| Crystal | Symmetry | System | Method | Remark | Result |
|---|---|---|---|---|---|
| additional vanadium atom in the amorphous Ru50Ta50 matrix | - | largest interstitial voids as initial sites, relaxed, arithmetic mean over sites | RPBE on r²SCAN geometries | not checked against measurements; a learned potential made the glass | solution energy with bulk vanadium as the reference state 0.23 eV; solution energy at the easiest hop's saddle against bulk V 1.45 eV |
| surface reaction HCN_ads → CN_ads + H_ads on single-crystal Co(0001) | - | - | rev-vdW-DF2 | - | length of the breaking C-H bond in the transition state 1.60 Å; ν‡ (magnitude of the imaginary frequency, fixed slab) 850 1/cm; net Bader charge on the adsorbate in the activated complex -0.87 e; zero-point energy correction to the forward activation energy -0.15 eV |
| surface reaction AlHF2_ads → AlF2_ads + H_ads on single-crystal Mo(110) | - | - | optB88-vdW//rev-vdW-DF2 | this method puts whole depositions too far uphill; a bond is so stretched that an adsorbate may be little more than its pieces | energy of reaction with all species adsorbed separately 0.00 eV |
| monoclinic HfO2 | No. 14 | S_O–C_O complex, charge +4, at a 3-fold site of O, C1 symmetry, local vibrational mode: the 2nd highest of 3, mainly a stretch of O-C | RPBE at r²SCAN's lattice | its lab check passed, but had no case like this | harmonic vibrational wavenumber 1105 1/cm |
| intermediate of the gas-phase ligand exchange Ni(CH2CHCH2)Cp + AlH(CH3)2 → NiHCp + Al(CH2CHCH2)(CH3)2 | - | S = 0, new bonds formed and old bonds not yet broken | ωB97M-V//ωB97X-D3(BJ) | not checked against measurements | relative enthalpy at 298 K (vs. separated reactants) -81.3 kJ mol⁻¹ |
| wurtzite GaN | P63mc | Zr on Ga's site, charge +1, atom: N with 4 Ga at 1.96 to 1.99 Å, 3.1 Å from the defect | HSE06 ΔSCF on r²SCAN geometries | such values missed their lab check | binding-energy shift of the N 1s photoemission peak from its position in the defect-free material 0.53 eV |
| organosilicate glass (SiCOH) with 25% of its bridges as Si-CH2-Si (Si32C16O48H32 model) | - | reaction Si-O + HBr → Si-Br + H-O of one molecule with one Si-O bond, minimum over the sampled bonds of this type | rev-vdW-DF2 on r²SCAN+rVV10 geometries | the same calculation in r2SCAN+rVV10 missed its lab check on reaction energies; the glass is a bond-switching model | overall reaction energy from the free gas molecule and guest-free glass to the product (negative if downhill) -0.02 eV |
| wurtzite GaN with Mg on 8.33% of the cation sites and O on 8.33% of the anion sites | - | stress-free, Ga44Mg4N44O4 SQS supercell, one configuration | DFT (r2SCAN) | not checked against measurements | longitudinal bulk acoustic wave velocity along the c axis, open circuit 7.99 km s⁻¹ |
| α-quartz SiO2 | No. 154 | Au_i center, net spin moment: 1 μB for charge 0, 0 μB for charge -1, metastable defect configuration for charge -1 | hybrid DFT (HSE06) | one charge is never the lowest (negative U); such values missed their lab check | Franck–Condon relaxation energy in charge state 0 after a vertical transition from charge state -1 1.22 eV; Huang–Rhys factor S for relaxation in charge state 0 from the geometry of charge state -1 32; effective mode energy in charge state 0, one-dimensional 0/-1 configuration coordinate 30 meV; Franck–Condon relaxation energy in charge state -1 after a vertical transition from charge state 0 1.37 eV; Huang–Rhys factor S for relaxation in charge state -1 from the geometry of charge state 0 33; effective mode energy in charge state -1, one-dimensional 0/-1 configuration coordinate 34 meV |
| amorphous InGaZnO_x (In/Ga/Zn molar ratio 2/1/1) | - | In atom (bonded to 6 O at 2.09 to 2.53 Å), melt-quench model no. 6, without defects | LAK on r²SCAN geometries | such values missed their lab check, which had only other elements; a learned potential made the glass; the sign means little, as η is near 1 | indium-115 quadrupolar coupling C_Q -219 MHz |
| interstitial H in amorphous InGaZnO4 (cooled at 270 K/ps) | - | mean over 6 sites with 2 In + 1 Zn around the hydroxyl's O | hybrid DFT (HSE06) | a learned potential made the glass; not checked against measurements | lowest barrier for a single proton hop to another O in the +1 charge state 0.65 eV |
| gallium zinc oxide (amorphous, 1 Ga per 2 Zn) | - | Ga atom (bonded to 4 O; 3.47 Å from the defect) at an O vacancy (charge 0; the missing O was bonded to 2 Ga and 1 Zn; nearest metals Ga at 1.6 Å, Ga at 1.6 Å, Zn at 2.9 Å, Zn at 3.4 Å and Zn at 3.4 Å) | DFT (r2SCAN) | not checked against measurements; a learned potential made the glass; includes a lasting rearrangement of the glass; with the core hole its sign may differ | initial-state Ga 1s binding energy relative to the average for gallium in the defect-free film -0.15 eV; Ga 1s binding energy shift in the initial-state approximation, relative to the same atom without the defect -0.41 eV |
| amorphous InGaZnO_x (In/Ga/Zn molar ratio 3/1/2) | - | Zn atom (bonded to 4 O at 1.91 to 2.21 Å), melt-quench model no. 1, without defects | r²SCAN with semicore states | such values missed their lab check; a learned potential made the glass | ⁶⁷Zn NQCC (C_Q) -18.6 MHz |
| gas-phase dissociative electron attachment e⁻ + SiHMe2Cl → SiHMeCl + CH3⁻ | - | - | r²SCAN-D4//ωB97X-D3(BJ) | not checked against measurements | 0 K thermochemical threshold energy 3.74 eV |
| H/Si(110) at a coverage of one H on every top-layer Si atom | - | etch step (*Si)(*SiH)2SiH + HF(g) + HF(g) → (*Si)(*SiH)2SiF + HF(g) + H2(g) (HF replacing H, with a second HF as the proton's relay), 1.25 nm² surface cell | transition-state theory on HSE06-D3(BJ)//r²SCAN+rVV10 with a CCSD(T) cluster correction | r2SCAN+rVV10 missed its lab check on barriers | log10(k/s⁻¹) for barrier crossing from the adsorbed state at 25 °C -16.0; log10(k/s⁻¹) for barrier crossing from the adsorbed state at 250 °C -4.4; log10(k/s⁻¹) for barrier crossing from the adsorbed state at 600 °C 1.7 |
| wurtzite BeO | P63mc | interstitial Mo, in the growth that favours it most, with chemical potentials relative to the elements of 0 eV for Mo | r²SCAN with HSE06 band edges | a lower state may be missing; not checked against measurements | formation energy at the VBM for charge state +1 8.16 eV; formation energy at the VBM for charge state 0 14.41 eV; formation energy at the VBM for charge state -1 22.96 eV; formation energy at the VBM for charge state -2 30.85 eV; energy of defect formation with the Fermi level at the gap centre 12.94 eV |
| gaseous Ti(CH2SiMe3)Cl3 | - | name: trichloro(trimethylsilylmethyl)titanium | ωB97X-D3(BJ) | - | Hirshfeld charge q(Ti) 0.44 e; Hirshfeld charge on the trimethylsilylmethyl ligand -0.02 e; lowest Hirshfeld partial charge on any Cl atom -0.15 e; highest Hirshfeld charge on any Cl atom -0.13 e |
| Ge | Fd-3m | recoiling Ge atom, bonded to 4 Ge, 144-atom cell at 0 K, kicked along [-1 0.19 0], 47° from pointing at a bonded neighbour, on a line that passes 1.5 Å from the Ge atom 4.5 Å ahead, one trajectory after a recoil of 20.6 eV | r²SCAN molecular dynamics | - | recoil atom displacement after 663.52 fs 5.70 Å |
| antiphase boundary on (0 0 1) with displacement vector 1/2[1 -1 0] in L12 Al3Lu | - | - | LAK + Landauer transport | the same calculation in r2SCAN missed its lab check on pure metals' clean boundaries | area-specific resistance 1.83 fΩ m²; mean reflection coefficient for electrons 51.2 %; Landauer conductance per unit area 0.2796 ×10¹⁵ S/m² |
| a free-standing (010) film of 6 cation layers cut from polar orthorhombic (Pca21) Hf0.5Zr0.5O2 | - | polar axis c, Hf and Zr in alternate planes, with 3 H2O taken up on each face per 27 Å² cell | r²SCAN+rVV10 | not checked against measurements | surface relaxation of the metal-layer spacing d_1,2 compared with the bulk crystal (first layer outermost, mean of both surfaces) -0.9 %; surface relaxation of the metal-layer spacing d_2,3 compared with the bulk crystal (first layer outermost, mean of both surfaces) 0.1 %; surface relaxation of the metal-layer spacing d_3,4 compared with the bulk crystal (first layer outermost, mean of both surfaces) -0.1 % |
| wet-etch step in which H3PO4 in water breaks the Si-O bond of the SiO2 cluster model Si(OH)2F-OSi(OH)3 | - | 1 M etchant, 3 more waters treated explicitly, associative channel | LC-ωPBE-D3(BJ)/SMD//B3LYP-D4 | this method missed its lab check | Gibbs free energy barrier at 25 °C (largest rise from the reactants or any preceding minimum) 55.7 kJ mol⁻¹; per-bond log10 TST rate (rate in s⁻¹) for 1 M etchant at T = 25 °C 3.0 |
| indium zinc oxide (amorphous, 1 In per 2 Zn) | - | In atom (neighbours O at 2.13, 2.14, 2.14, 2.21, 2.21 and 2.51 Å; nearest metal Zn at 3.14 Å; 4.32 Å from the defect) at interstitial H (charge 0; as H on metal; nearest metals Zn at 1.7 Å, Zn at 1.8 Å, Zn at 2.9 Å, In at 3.1 Å and Zn at 3.2 Å) | DFT (r2SCAN) | a learned potential made the glass; this method's Ga and In couplings were 30 to 70% too small in two measured radicals; the isotropic part lacks core polarization; this form is never the stable one in HSE06 | a_iso(¹¹⁵In) -38.8 MHz; ¹¹⁵In hyperfine coupling tensor principal component (smallest in magnitude) -38.5 MHz; second-strongest principal hyperfine coupling to the indium-115 nucleus -38.9 MHz; ¹¹⁵In A-tensor principal value (largest by absolute value) -39.2 MHz |
| rutile TiO2 supercell (16 formula units) containing 1 oxygen vacancy and 2 Al substituting for Ti | - | most energetically favorable configuration examined, (110) film with +1% biaxial misfit strain, symmetry Cm | DFT (PBEsol) | not checked against measurements; the rutile cell can't hold a distortion that may lower it; for one orientation of the dopants | min. optical phonon freq. at Γ (47 atoms/cell, no NAC) 67 1/cm; maximum zone-center optical frequency ω_max for the 47-atom cell excluding LO-TO splitting 875 1/cm |
| pair of neutral F and Sr atoms in vacuum | - | lowest-energy state found, with respect to the isolated atoms | scalar-relativistic MP2 | not checked against measurements | V(r = 1 Å) 49.87 eV; V(r = 1.1 Å) 30.20 eV; V(r = 1.2 Å) 17.94 eV; V(r = 1.3 Å) 9.819 eV; V(r = 1.4 Å) 4.236 eV; V(r = 1.5 Å) 0.399 eV |
| amorphous In-Ga oxide (In:Ga = 1:2) | - | In atom (neighbours O at 2.09, 2.12, 2.17, 2.22 and 2.31 Å; nearest metal Ga at 3.18 Å; 4.7 Å from the defect) at an O vacancy (charge +1; the missing O was bonded to 3 Ga; nearest metals Ga at 2.0 Å, Ga at 2.1 Å, Ga at 2.4 Å, Ga at 2.8 Å and Ga at 3.3 Å) | LAK on r²SCAN geometries | not checked against measurements; a learned potential made the glass; the isotropic part lacks core polarization; this form is never the stable one in HSE06 | a_iso(¹¹⁵In) 101 MHz; ¹¹⁵In hyperfine coupling tensor principal component (smallest in magnitude) 99.0 MHz; second-strongest principal hyperfine coupling to the indium-115 nucleus 99.0 MHz; ¹¹⁵In A-tensor principal value (largest by absolute value) 105 MHz |
| TaCl5 adsorbed on bare RuAl(110) | - | coverage 1.00 per nm², intact | r²SCAN+rVV10 | this method missed its lab check; at best metastable, as a reacted form is lower in r2SCAN+rVV10 | adsorption energy (negative if bound) -3.54 eV |
| orthorhombic NiSi | No. 62 | vacancy-mediated germanium diffusion on the nickel sublattice, path: the lowest for long-range travel along one line | DFT (r2SCAN) | a rival form or path lies close; not checked against measurements | lowest principal component of the activation elastic dipole tensor, transition state minus the orientation average of the ground state (positive if the crystal expands) 2.0 eV; intermediate principal value of the saddle-point elastic dipole tensor relative to the orientation-averaged ground state (positive = expansive) 8.6 eV; largest principal value of the saddle-point elastic dipole tensor relative to the orientationally averaged ground-state dipole tensor (positive for lattice expansion) 13.9 eV |
| cadmoselite (CdSe) | - | Si_Se center | hybrid DFT (HSE06) | spin-orbit coupling matters here, and is left out; a charge may not be stable | (+4/+3) charge transition level above the VBM 0.34 eV; (+4/+3) charge transition level below the CBM 1.24 eV; (+3/+2) charge transition level above the VBM 0.37 eV; (+3/+2) charge transition level below the CBM 1.21 eV |
| AlMe2Cl adsorbed on bare β-Mo2N(001) | - | adsorbed as the whole molecule, 0.69 per square nanometre | rev-vdW-DF2 | the same calculation in r2SCAN+rVV10 missed its lab check; the surface is metastable, as it has a lower form | E_ad with ½ E([AlMe2Cl]2) as the gas-phase reference -1.77 eV |
| rock-salt MgO | - | B_i center, each chemical potential set to the energy per atom of the pure element | rev-vdW-DF2 with HSE06 band edges | a lower state may be missing; an unsure finite-size correction; not checked against measurements | energy of defect formation with the Fermi level at the gap centre 4.37 eV; stable charge state q at midgap E_F 3 e |
| wurtzite GaN with In on 33.3% of the cation sites | - | (0001) film at +3% biaxial strain, one quasi-random Ga32In16N48 cell, lowest unconstrained path found for polarization reversal in 48 formula units | r²SCAN+rVV10 | - | cell volume per cation at the saddle point 26.56 Å³; c/a at the transition state 1.569; calculated energy band gap (at the transition state) 0.97 eV |
| CSL Σ3 asymmetric tilt grain boundary (55-7)/(-1-13), common axis [1-10], in fcc silver | - | - | DFT (r2SCAN) | not checked against measurements; the work of separation may be too high; may not be converged; may depend on the cell's size | W_sep 1.70 J m⁻² |